Computed values

According to scalar-relativistic LDA, a single gas-phase pair of neutral N and K atoms (lowest electronic state found, head-on collision, by centre-of-mass energy) (remark: not checked against measurements) has a r_min at 1000 eV of 0.3331 Å and a r_min at 3000 eV of 0.2018 Å. According to scalar-relativistic r2SCAN, an isolated pair of neutral V and Cd atoms (lowest electronic state found) has an energy of the next electron configuration found above the lowest at 2.4 Å separation of 0.14 eV and an energy of the next electron configuration found above the lowest at 2.6 Å separation of 0.13 eV. According to ωB97M-V//ωB97X-D3(BJ), gaseous LaMe2⁻ (anion of: dimethyllanthanum) has a multiplicity of the most stable spin state of 1. According to r2SCAN with HSE06 band edges, Al-site W in AlN has a ZPL of the conduction-band-to-defect transition (initial charge state +2) of 3.27 eV, a d_FC (electron capture, initial charge state +2) of 0.77 eV, a mean phonon energy ħω for electron capture at q = +2 of 97 meV, a S (Huang–Rhys, lower bound) for e⁻ capture at q = +2 of 8.0, a classical ΔE_b for nonradiative electron capture at charge +2 of 2.03 eV and a PL FWHM (300 K, electron capture, initial charge +2) of 0.66 eV. According to r2SCAN+rVV10//rev-vdW-DF2, CHCCC adsorbed on Ru(0001) (remark: the same calculation in rev-vdW-DF2 missed its lab check) has a formation energy ΔE_f with respect to gaseous CH4 and H2 of 5.44 eV. At the r2SCAN+rVV10//rev-vdW-DF2 level, the reaction Ir(MeCp)(chd)(g) + 63/2 H2O2(g) → Ir(s) + 12 CO2(g) + 39 H2O(g) (chd: 1,3-cyclohexadiene) (remark: this method missed its lab check, putting depositions too far uphill) shows an electronic contribution to the reaction energy of -101.66 eV, a Gibbs reaction energy at 200 °C, all gases at 1 bar each of -114.29 eV, a Gibbs reaction energy at 300 °C, all gases at 1 bar each of -116.79 eV and a Gibbs reaction energy at 400 °C, all gases at 1 bar each of -119.22 eV. According to ωB97M-V/SMD//B3LYP-D4 with no outer waters, [VO2Cl(H2O)3] in water (distorted octahedral, singlet) has a HOMO energy level (E_HOMO) of -10.284 eV, a LUMO energy (may be a diffuse state) of -0.135 eV, a gas-to-solution transfer energy (continuum solvent model) of -169.4 kJ/mol and a total dipole μ_tot of 13.92 D. At the rev-vdW-DF2 level, the HBr adsorbate on Mo(111) shows a ΔZPVE on adsorption of 0.02 eV, a net Bader charge of the adsorbate of -0.08 e, a work function change upon adsorption at one adsorbate per 1.2 nm² of -0.33 eV and a highest harmonic vibrational frequency of the adsorbate of 2080 cm^-1.